formula; case; method; remark; result
B1 MgO; Sc–Li defect pair (Sc_Mg–Li_Mg), charge 0, atom: Sc with 6 O at 2.06 to 2.15 Å, part of the defect; r2SCAN meta-GGA; -; Sc Bader charge q (ground state) 2.01 e
Sc adatom on free-standing 1L 1H-MoTe2 with one V_Mo point defect; relaxed adsorption geometry; r2SCAN+rVV10; -; "net Bader charge of Sc 1.48 e; Hirshfeld atomic spin moment, Sc 0.01 Bohr magnetons; total spin moment of the cell 1 Bohr magnetons; nearest-neighbor Sc–Te distance 2.65 angstrom"
interstitial Sc atom in OSG (SiCOH) with two methyl groups per three Si atoms; total charge +1, sample mean over the set of cells; r2SCAN meta-GGA; the glass is a bond-switching model; "Bader charge of Sc in the initial-state minimum before the hop 2.08 e; total magnetic moment in the initial state of migration 0.0 Bohr magnetons; NN distance of Sc (initial state, IS, of the migration path) 1.86 angstrom; host strain energy at the start of the migration path 9.42 eV"
2H-AlN; Sc–Li defect pair (Sc_Al–Li_Al), charge -2, atom: Sc with 5 N at 1.96 to 2.85 Å, part of the defect; r2SCAN meta-GGA; -; Sc Bader charge q (ground state) 1.83 e